| compound | symmetry | case | theory | remark | result |
|---|---|---|---|---|---|
| m-HfO2 | - | hafnium-site copper, N↑ − N↓ equivalent to 2 μB at q = -1 and 1 μB at q = -2, higher-lying local minimum at q = -1 | HSE06 | such energies were too low in their lab check | E_em for electron capture at q = -1 (vertical, if radiative) 2.98 eV |
| baddeleyite (ZrO2) | - | oxygen-site sulfur, O site in a shell of 3 Zr, mean radius 2.09 Å, charge states +3 and +2 with net moments of 1 μB and 0 μB respectively, the +2 state being metastable | r2SCAN | it has rearranged away from the named sites; one charge is never the lowest (negative U); such energies were too low in their lab check | E_em for electron capture at q = +3 (vertical, if radiative) 2.70 eV |
| hexagonal GaN | - | gallium-site potassium, M_tot = 2 μ_B at q = 0, M_tot = 1 μ_B at q = -1 | HSE06 | the spin is unsure; such energies were too low in their lab check | E_em for electron capture at q = 0 (vertical, if radiative) 1.43 eV; vertical photoionization energy for electron emission from charge state -1 2.63 eV; vertical emission energy for radiative hole capture at charge state -1 0.58 eV; vertical optical ionization energy, hole to the valence band, initial charge state 0 1.78 eV |
| α-Al2O3 | R-3c | Y on Al's site, net spin 1 μB at charge +1 and 0 μB at charge 0 | DD-r2SCAN | such values missed their lab check | E_em for electron capture at q = +1 (vertical, if radiative) 6.81 eV; vertical optical ionization energy, hole to the valence band, initial charge state +1 3.34 eV |
| wurtzite AlN | P63mc | vacancy of Al, net spin 1 μB at charge -2 and 0 μB at charge -3, in a metastable form at charge -2 | HISS | such values missed their lab check | E_em for electron capture at q = -2 (vertical, if radiative) 2.35 eV; vertical photoionization energy for electron emission from charge state -3 4.18 eV; vertical emission energy for radiative hole capture at charge state -3 2.44 eV; vertical optical ionization energy, hole to the valence band, initial charge state -2 4.26 eV |
| alpha-quartz SiO2 | - | silicon-site boron, N↑ − N↓ equivalent to 2 μB at q = +1 and 1 μB at q = 0, higher-lying local minimum at q = 0 | r2SCAN | the same atoms are lower as another defect; one charge would lose its carrier to a band; such energies were too low in their lab check | E_em for electron capture at q = +1 (vertical, if radiative) 6.09 eV; vertical optical ionization energy, hole to the valence band, initial charge state +1 0.52 eV |
| C | Fd-3m | substitutional osmium dopant, M_tot = 0 μ_B at q = 0, M_tot = 1 μ_B at q = -1 | DD-r2SCAN | such values missed their lab check | E_em for electron capture at q = 0 (vertical, if radiative) 0.09 eV; vertical photoionization energy for electron emission from charge state -1 0.68 eV; vertical emission energy for radiative hole capture at charge state -1 4.91 eV; vertical optical ionization energy, hole to the valence band, initial charge state 0 5.49 eV |
| beta-Ga2O3 | C2/m | C on O's site, on the O site with 4 Ga neighbours at a mean 2.01 Å, net spin 1 μB at charge -1 and 0 μB at charge -2, in a metastable form at charge -1 | DD-r2SCAN | such values missed their lab check | E_em for electron capture at q = -1 (vertical, if radiative) 0.18 eV; vertical photoionization energy for electron emission from charge state -2 2.55 eV |
| zinc blende GaAs | - | gallium-site titanium, M_tot = 1 μ_B at q = 0, M_tot = 2 μ_B at q = -1 | HSE06 | such energies were too low in their lab check | E_em for electron capture at q = 0 (vertical, if radiative) 0.11 eV; vertical photoionization energy for electron emission from charge state -1 0.28 eV; vertical emission energy for radiative hole capture at charge state -1 1.07 eV; vertical optical ionization energy, hole to the valence band, initial charge state 0 1.24 eV |
| 4H-SiC | P63mc | iron interstitial, N↑ − N↓ equivalent to 3 μB at q = +1 and 2 μB at q = 0, higher-lying local minimum at q = +1 | DD-r2SCAN | such values missed their lab check | E_em for electron capture at q = +1 (vertical, if radiative) 1.35 eV; vertical photoionization energy for electron emission from charge state 0 2.12 eV; vertical emission energy for radiative hole capture at charge state 0 1.38 eV; vertical optical ionization energy, hole to the valence band, initial charge state +1 2.15 eV |
| hexagonal La2O3 | P-3m1 | lanthanum-site manganese, M_tot = 2 μ_B at q = +4, M_tot = 1 μ_B at q = +3 | HSE06 | the spin is unsure; may be a broken-symmetry spin state; such energies were too low in their lab check | E_em for electron capture at q = +4 (vertical, if radiative) 3.66 eV |
| zinc blende Si0.5Ge0.5 | F-43m | native silicon interstitial, chemically ordered alloy, total spin moment of 1 μ_B in the +1 charge state and 0 μ_B in the 0 charge state | HISS | one charge is never the lowest (negative U); such values missed their lab check | E_em for electron capture at q = +1 (vertical, if radiative) 0.65 eV; vertical optical ionization energy, hole to the valence band, initial charge state +1 0.70 eV |
| cubic In2O3 | - | indium-site beryllium, 6-fold O-coordinated In site, mean distance 2.19 Å, total magnetic moment 1 μB for q = 0 and 0 μB for q = -1 | DD-r2SCAN | the same atoms are lower as another defect; the host also self-traps holes; such values missed their lab check | vertical emission energy for radiative hole capture at charge state -1 0.61 eV; vertical optical ionization energy, hole to the valence band, initial charge state 0 2.94 eV |
| diamond cubic Si | Fd-3m | Pt on Si's site, net spin 0 μB at charge 0 and 1 μB at charge -1 | HISS | the spin is unsure; such values missed their lab check | E_em for electron capture at q = 0 (vertical, if radiative) 0.23 eV; vertical photoionization energy for electron emission from charge state -1 0.53 eV; vertical emission energy for radiative hole capture at charge state -1 0.89 eV; vertical optical ionization energy, hole to the valence band, initial charge state 0 1.19 eV |
| beta-Si3N4 | P63/m | Rh on Si's site, net spin 2 μB at charge -1 and 3 μB at charge -2 | HSE06 | such energies were too low in their lab check | E_em for electron capture at q = -1 (vertical, if radiative) 1.58 eV; vertical photoionization energy for electron emission from charge state -2 3.24 eV; vertical emission energy for radiative hole capture at charge state -2 2.53 eV; vertical optical ionization energy, hole to the valence band, initial charge state -1 4.19 eV |
| diamond-cubic Ge | Fd-3m | defect pair of a germanium vacancy and a substitutional carbon dopant, M_tot = 2 μ_B at q = -2, M_tot = 1 μ_B at q = -3 | HSE06 | the spin is unsure; less sure for a partly filled level; depends on the cell's size; such energies were too low in their lab check | E_em for electron capture at q = -2 (vertical, if radiative) 0.11 eV; vertical photoionization energy for electron emission from charge state -3 0.23 eV; vertical emission energy for radiative hole capture at charge state -3 0.56 eV; vertical optical ionization energy, hole to the valence band, initial charge state -2 0.68 eV |